MgAl$_{2}$P$_{2}$ in P6$_{3}$/mmc was studied in r2SCAN+rVV10, where its average volume per atom equals 19.3 Å^3/atom.

ordered MnSe$_{0.5}$Te$_{0.5}$ in Pmmn (+3% equibiaxial strain in (001)) was studied in PBEsol+DMFT (remark: not the ground state), where its largest long-lived d-shell local moment in the paramagnetic state equals 4.453 Bohr magnetons and its largest instantaneous d-shell magnetic moment equals 4.496 Bohr magnetons.

MnTiF6 in P-1 was studied in DFT-PBEsol, where its largest atomic spin magnetic moment equals 4.285 Bohr magnetons.

Within DFT-PBEsol, IrCo5Ni4 in P3m1 is found to have a unit-cell parameter a of 2.520 Å, a lattice parameter c of 19.94 Å, a volumetric mass density of 10.93 g cm⁻³, a mean NN distance of 2.437 Å, a shortest center-to-vertex distance in the Co coordination polyhedron of 2.413 Å and a maximum first-shell Co–neighbour separation r$_{max}$ of 2.565 Å.

Within DFT-PBEsol, PbAs$_{2}$O$_{6}$ in P$\bar{3}$1m (under 7.5 GPa pressure) is found to have an electron band mass of 0.37 mₑ.

Ti$_{3}$PdPt$_{2}$Si$_{3}$ in P3m1 was studied in rMS-RPBEl (remark: doubtful: the average over energy may be far from the value at the Fermi level itself, and can even change the other way), where its D(E) averaged from about 0.2 eV below to about 0.2 eV above E$_{F}$ equals 0.534 states/eV per atom.

Within DFT (LDA), Ca$_{2}$Au$_{3}$As$_{4}$ in P4mm is found to have a heat of formation of -0.48 eV per atom.

ScFeSb in P6$_{3}$mc (treated as non-magnetic) was studied in DFT-PBEsol, where its D(E) averaged from about 0.4 eV below to about 0.4 eV above E$_{F}$ equals 1.062 states/eV per atom and its ΔE relative to the FM-initialized calculation equals 66.76 meV per Fe atom.